Simulation summary

compound & symmetry & method & result \\
\hline
monoclinic AlIn3N4 & Pm & HSE06@PBE & calculated band-gap energy 1.2 eV \\
Na3GaO3 & C2/m & MACE-MPA-0+D3(BJ) (machine-learned potential) & lowest optical phonon frequency at Γ (imaginary shown as negative) -34.76 1/cm \\